{"compound": "H at the Σ5 (210)[001] symmetric tilt grain boundary in fcc Ir", "system": "interstitial, 6.05 solute atoms per nm²", "method": "PBEsol + SOC + Landauer transport", "remark": "the same calculation in r2SCAN missed its lab check on pure metals' clean boundaries", "added area-specific resistance vs. the undoped boundary [fΩ m²]": -0.014, "RA [fΩ m²]": 0.484, "average reflection probability R [%]": 48.7, "G/A (Landauer) [×10¹⁵ S/m²]": 1.005}
{"compound": "Ti at the Σ5 (210)[001] symmetric tilt grain boundary in fcc Cu", "system": "substituting for Cu, 7.0 solute atoms per nm²", "method": "LAK + Landauer transport", "remark": "the same calculation in r2SCAN missed its lab check on pure metals' clean boundaries; the solute changed the boundary's structure; may not be converged; the boundary changed form in its last relaxation", "added area-specific resistance vs. the undoped boundary [fΩ m²]": 0.607, "RA [fΩ m²]": 0.752, "average reflection probability R [%]": 46.5, "G/A (Landauer) [×10¹⁵ S/m²]": 0.6177}
{"compound": "Ag at the (10-11)[1-210] symmetric tilt grain boundary in hcp Ru", "system": "substituting for Ru, 1.52 solute atoms per nm²", "method": "PBEsol + Landauer transport", "remark": "the same calculation in r2SCAN missed its lab check on pure metals' clean boundaries; may not be converged", "added area-specific resistance vs. the undoped boundary [fΩ m²]": 0.138, "RA [fΩ m²]": 0.421, "average reflection probability R [%]": 40.5, "G/A (Landauer) [×10¹⁵ S/m²]": 0.9616}
{"compound": "Mo substituting for Al at the (101)[010] symmetric tilt grain boundary in θ-CuAl₂", "system": "4.34 solute atoms per nm²", "method": "LAK + Landauer transport", "remark": "the same calculation in r2SCAN missed its lab check on pure metals' clean boundaries; a lower structure of the clean boundary exists; the solute changed the boundary's structure; may not be converged", "added area-specific resistance vs. the undoped boundary [fΩ m²]": 1.2, "RA [fΩ m²]": 1.87, "average reflection probability R [%]": 64.2, "G/A (Landauer) [×10¹⁵ S/m²]": 0.3427}
{"compound": "Ni-on-Al substitutional defect at a CsCl-type NiAl asymmetric grain boundary (Σ27, 35.4°, (1 -4 1)/(-11 -4 5))", "system": "lowest arrangement found, 1.92 antisite atoms per nm²", "method": "LAK + Landauer transport", "remark": "the same calculation in r2SCAN missed its lab check on pure metals' clean boundaries; includes any change in the boundary's own structure", "added area-specific resistance vs. the undoped boundary [fΩ m²]": 0.107}
{"compound": "interstitial O at the (112)[1-10] symmetric tilt grain boundary in C11b MoSi2", "system": "2.44 solute atoms per nm²", "method": "PBEsol + Landauer transport", "remark": "the same calculation in r2SCAN missed its lab check on pure metals' clean boundaries; may not be converged; sensitive to the cell, as the crystal has few channels", "added area-specific resistance vs. the undoped boundary [fΩ m²]": 2.8, "RA [fΩ m²]": 16.5, "average reflection probability R [%]": 70.5, "G/A (Landauer) [×10¹⁵ S/m²]": 0.04264}
{"compound": "F_i at the (101) twin boundary in NiSi (MnP structure)", "system": "0.99 solute atoms per nm²", "method": "PBEsol + Landauer transport", "remark": "the same calculation in r2SCAN missed its lab check on pure metals' clean boundaries; a lower structure may exist; may not be converged", "added area-specific resistance vs. the undoped boundary [fΩ m²]": 0.23, "RA [fΩ m²]": 1.84, "average reflection probability R [%]": 53.8, "G/A (Landauer) [×10¹⁵ S/m²]": 0.2923}
{"compound": "P-doped Σ5 (210)[001] symmetric tilt grain boundary in fcc Rh", "system": "interstitial, 6.19 solute atoms per nm²", "method": "LAK + Landauer transport", "remark": "the same calculation in r2SCAN missed its lab check on pure metals' clean boundaries; may not be converged", "added area-specific resistance vs. the undoped boundary [fΩ m²]": 0.21, "RA [fΩ m²]": 0.512, "average reflection probability R [%]": 54.9, "G/A (Landauer) [×10¹⁵ S/m²]": 1.072}
{"compound": "Ta solute at the bcc Mo Σ7 (321)[-111] STGB", "system": "substituting for Mo, 2.69 solute atoms per nm²", "method": "r2SCAN + Landauer transport", "remark": "this method missed its lab check on pure metals' clean boundaries; may not be converged", "added area-specific resistance vs. the undoped boundary [fΩ m²]": 0.065, "RA [fΩ m²]": 0.832, "average reflection probability R [%]": 49.8, "G/A (Landauer) [×10¹⁵ S/m²]": 0.5981}
{"compound": "RuAl (CsCl structure) Σ3 (112)[1-10] STGB containing Mn substituted for Al", "system": "1.15 solute atoms per nm²", "method": "r2SCAN + Landauer transport", "remark": "this method missed its lab check on pure metals' clean boundaries; what a magnetic solute adds depends strongly on the functional; the functionals differ on the solute's moment; may not be converged", "added area-specific resistance vs. the undoped boundary [fΩ m²]": 0.11, "RA [fΩ m²]": 0.765, "average reflection probability R [%]": 51.0, "G/A (Landauer) [×10¹⁵ S/m²]": 0.6671}
{"compound": "S substituting for Co at the Σ5 (310)[001] symmetric tilt grain boundary in fluorite CoSi2", "system": "1.12 solute atoms per nm²", "method": "PBEsol + Landauer transport", "remark": "the same calculation in r2SCAN missed its lab check on pure metals' clean boundaries; a lower structure may exist; a lower, rearranged form isn't counted; may not be converged", "added area-specific resistance vs. the undoped boundary [fΩ m²]": -0.12, "RA [fΩ m²]": 2.10, "average reflection probability R [%]": 63.0, "G/A (Landauer) [×10¹⁵ S/m²]": 0.2994}
{"compound": "Co at the Σ3 (111) symmetric tilt boundary about [1-10] in bcc W", "system": "interstitial, 2.87 solute atoms per nm²", "method": "r2SCAN + Landauer transport", "remark": "this method missed its lab check on pure metals' clean boundaries; may not be converged", "added area-specific resistance vs. the undoped boundary [fΩ m²]": -0.37, "RA [fΩ m²]": 1.10, "average reflection probability R [%]": 48.3, "G/A (Landauer) [×10¹⁵ S/m²]": 0.4371}
{"compound": "interstitial F at the (131) twin boundary of C54-TiSi₂", "system": "1.37 solute atoms per nm², with a the shortest axis and c the longest", "method": "LAK + Landauer transport", "remark": "the same calculation in r2SCAN missed its lab check on pure metals' clean boundaries; may not be converged", "added area-specific resistance vs. the undoped boundary [fΩ m²]": -0.050, "RA [fΩ m²]": 1.86, "average reflection probability R [%]": 53.8, "G/A (Landauer) [×10¹⁵ S/m²]": 0.2901}